{"compound": "CaCO3", "space_group": "P321", "method": "DFT (r2SCAN)", "peak electromechanical coupling k² of the shear thickness mode [%]": 2.6, "maximum e_31,f [C m⁻²]": 0.37, "highest piezoelectric harvester figure of merit [GPa]": 1.8}
{"compound": "LaAu3In4", "space_group": "P4/mmm, tetragonal", "method": "PBEsol + spin-orbit coupling", "a-axis resistivity at room temperature [μΩ-cm]": 17, "c-axis resistivity at room temperature [μΩ-cm]": 56}
{"compound": "Na2CuScF7", "space_group": "Pnma, orthorhombic", "method": "DFT (r2SCAN)", "1D u_rms(Na) at 298 K [Å]": 0.130, "1D u_rms(Cu) at 298 K [Å]": 0.088, "1D u_rms(Sc) at 298 K [Å]": 0.085, "1D u_rms(F) at 298 K [Å]": 0.121}
{"compound": "ε-cobalt", "space_group": "P4_132, cubic", "system": "at 300 kelvin", "method": "DFT (r2SCAN)", "frequency at 50% cumulative lattice thermal conductivity for 100 nm grains [cm-1]": 76, "frequency at 90% cumulative lattice thermal conductivity for 100 nm grains [cm-1]": 240}
{"compound": "BaTeSe", "space_group": "C2, monoclinic", "method": "r2SCAN+rVV10", "upper bound on the polar well depth [meV/atom]": 19.0, "total-energy difference E(nonpolar reference) − E(polar) [meV/atom]": 19.0}
{"compound": "HgZnS2", "space_group": "P-4m2, tetragonal", "method": "DFT (r2SCAN)", "remark": "signs depend on the cell's orientation", "ionic Pockels tensor component r51^ion [pm/V]": 8.11, "ionic Pockels tensor component r13^ion [pm/V]": 1.58}
{"compound": "RbSmSe2", "space_group": "R-3m, rhombohedral", "method": "r2SCAN and r2SCAN+rVV10", "high-frequency relative permittivity": 5.04, "lattice contribution to the permittivity ε_latt": 6.82, "refr. index": 2.25, "birefringence δ": 0.292, "optical reflectivity at photon energies below E_g": 0.147, "electronic polarisability [Å³ per formula unit]": 17.2}
{"compound": "PbYCuS3", "space_group": "Pnma", "system": "at 300 K", "method": "DFT (r2SCAN)", "frequency at 50% cumulative lattice thermal conductivity for 100 nm grains [cm-1]": 90, "frequency at 90% cumulative lattice thermal conductivity for 100 nm grains [cm-1]": 158}